ordered Hf$_{0.5}$Ti$_{0.5}$Si$_2$ (Amm2) by SevenNet-l3i5 (machine-learned potential) => volume per atom 15.3 Å³/atom
HfTa$_3$ intermetallic (Cmmm), (010)-oriented surface, 9.5 Å thick film by DFT-PBEsol => work function Φ 4.51 eV
titanium silicide TiSi$_2$, film with its surfaces parallel to the (001) planes, ca. 8 Å thick, outermost titanium exchanged for tantalum by SCAN => calculated band gap 0.00 eV
titanium tin sulfide TiSnS$_4$ (Imma), (110)-oriented surface, 10.0 Å thick film by hybrid DFT (HSE06) => calculated lowest direct bandgap 1.688 eV